Simulation summary

titanium tantalum silicide TiTaSi2 in Pmm2 | DFT-PBEsol | electronic density of states near the Fermi level (within about 0.2 eV): 0.556 states/eV per atom | mean Fermi velocity ⟨vF⟩: 4.926 10⁵ m/s